First-principles data

When the (010) surface of Ag2In2SiS6 (Cc) (ending in S (out of SiS4) over SiS3 (out of SiS4) and Ag, from the bulk band edges) is calculated with DFT-HSE06, the ionisation energy is 6.9 eV.

We ran DFT-HSE06 on magnesium on the indium site (Mg_In) in InGa₂As₃ (Cc) and found that its acceptor ionization energy (0/-1) is 0.02 eV and its transition level ε(0/-1) measured down from the CBM is 0.99 eV.

When the (101̄0) surface of YAl₃C₃ (P6₃/mmc) (terminated by Al₂C (out of Al₃C₃), with AlC₂ (out of Al₃C₃) and 2 Y beneath, from the bulk band edges) is calculated with DFT-r2SCAN, the ionisation energy is 3.7 eV.

We ran DFT-HSE06 on Ni migration by the interstitial mechanism in BN (F-43m) (zinc-blende, charge +2, unpaired electrons: 2) and found that its barrier to long-range migration in three dimensions is 1.55 eV.

We ran r2SCAN with HSE06 band edges on carbon on the nitrogen site (C_N) in pseudowollastonite-type YSiO₂N (C2/c) (at (0.04, 0.05, 0.87), Wyckoff 8f) (remark: By its imaginary polar vibration the perfect crystal would distort at 0 K, and these numbers are for the undistorted form) and found that its zero-phonon line for electron capture in charge state 0 is 3.37 eV, its relaxation energy for electron capture in charge state 0 is 1.25 eV, its average phonon energy ⟨ħω⟩ for electron trapping at a defect of charge 0 is 70 meV, its lower-bound estimate of the Huang–Rhys parameter S for electron trapping in charge state 0 is 18.0, its classical nonradiative multiphonon (NMP) barrier for electron capture in charge state 0 is 0.89 eV and its peak emission energy Eem for electron capture at charge 0 (if radiative) is 2.11 eV.

We ran r2SCAN with HSE06 band edges on a potassium monovacancy (V_K) in K₄B₁₀O₁₅(OH)₄ (C2/c) (at (0.22, 0.39, 0.35), Wyckoff 8f) (remark: further charges may be stable) and found that its acceptor ionization energy (0/-1) is 2.32 eV and its transition level ε(0/-1) measured down from the CBM is 4.69 eV.

We ran DFT-r2SCAN on the (001) surface of BeSnAsP (I212121) (ending in half a plane of As over BeSn) and found that its γ_surf is 0.9 J m-2.

When a silver monovacancy (V_Ag) in Ag₂HgGeS₄ (I4̄2m) is calculated with DFT-HSE06 (remark: further charges may be stable), the transition level ε(+1/-1) measured from the VBM is 0.13 eV and the transition level ε(+1/-1) measured down from the CBM is 1.09 eV.

We ran DFT-r2SCAN on the (001) surface of LaOs4B4 (P42/n) (ending in Os2B2 over La) and found that its E_vac − EF is 4.1 eV.

We ran r2SCAN with HSE06 band edges on α-potassium bifluoride (remark: only lower bounds) and found that its p-type pinning energy E_pin(p) − E_VBM is 0.88 eV and its n-type Fermi-level limit below the conduction band edge is 3.23 eV.

We ran r2SCAN with HSE06 band edges on cobalt on the magnesium site (Co_Mg) in chalcopyrite magnesium germanium phosphide and found that its transition level ε(+1/0) measured from the VBM is 0.16 eV, its donor ionization energy (+1/0) is 1.95 eV, its acceptor ionization energy (0/-1) is 1.41 eV and its transition level ε(0/-1) measured down from the CBM is 0.70 eV.

When the (110) surface of AgGeTaO5 (C2/c) (ending in O over AgGe, from the bulk band edges) is calculated with DFT-r2SCAN, the ionisation energy is 6.6 eV.